DFT results

- tetragonal MnCoLuSi₂ (I-4m2, tetragonal): GGA-PBE unit-cell edge length a 3.862 angstrom, cell length c 9.895 angstrom
- hexagonal LiC₆ (P6/mmm, hexagonal), (10-10) facet, 14.9 Å film: r²SCAN WF 5.59 eV
- GaAlIn₂Se₄, 2D slab: HSE calculated bandgap energy 2.31 eV
- WTiC2 (R-3m), (11-20) surface, 7.6 Å film: GGA-PBE WF 4.13 eV
- Na6SiTe (P-6m2), (11-20) surface, 13.3 Å film: DFT-LDA calculated bandgap energy 0.00 eV
- BiSbSeTe2 (R3m), sheet, 1 layer: MACE-MPA-0+D3(BJ) (machine-learned potential) cleaving energy 0.46 J m⁻²
- orthorhombic SnSeS (Imma, orthorhombic), (110) facet, 5.4 Å film: HSE06@PBE E_vac − E_VBM 6.37 eV
- monoclinic SnGe₃SSe₃ (Pm, monoclinic), neutral vacancy on the Ge sublattice (next to 1 S and 2 Se), 32-atom cell, from the pure elements: r²SCAN (remark: doubtful: it includes the strain energy of another functional's geometry) ΔEf 1.28 eV
- trigonal Cr₃NbTa₂N₆ (P31m, trigonal): r²SCAN calculated bandgap energy 0.00 eV
- orthorhombic Ti₂NbHf₂C₅ (Imm2, orthorhombic), (010) facet, 8.9 Å film: r²SCAN (remark: doubtful) average DOS within approximately ±0.2 eV of the Fermi level 0.264 states/eV per atom
- FeMo2 (P-3m1), (11-20) surface, 8.7 Å film: GGA-PBEsol net magnetization 0.80 μB per atom
- monoclinic ordered Sn₀.₅Ge₀.₅Te (C2/m, monoclinic), (11-20) facet, 6.5 Å film: GGA-PBEsol (remark: doubtful: the cells may differ in a second way, such as a distortion that only some of them made, so their differences needn't come from the stated change) WF 4.52 eV
- β-Si3N4 (P63/m), (0001) surface, 7.3 Å film: rVV10 calculated bandgap energy 1.89 eV [measured: bulk Si3N4 (amorphous): band gap = 5.0 eV (298 K)]
- cubic IrNb₃ (Pm-3n, cubic), neutral Nb antisite on the Ir site, 32-atom cell: GGA-PBEsol average DOS within approximately ±0.4 eV of the Fermi level 0.786 states/eV per atom
- tetragonal PdPtSi (I-4m2, tetragonal): MACE-MPA-0 (machine-learned potential) (remark: doubtful) Voigt–Reuss–Hill shear modulus 48.81 GPa, modulus of elasticity (Hill average) 133.3 GPa, C11 234.1 GPa, C12 130.7 GPa, C44 46.96 GPa, VRH Poisson's ratio 0.365
- 2H-tungsten(IV) selenide, neutral interstitial H atom, under +0.8% of biaxial strain in the (0001) plane, 24-atom cell: vdW-DF-cx (remark: doubtful) total spin magnetic moment of the cell 0.000 Bohr magnetons, maximum atom-resolved spin moment 0.000 Bohr magnetons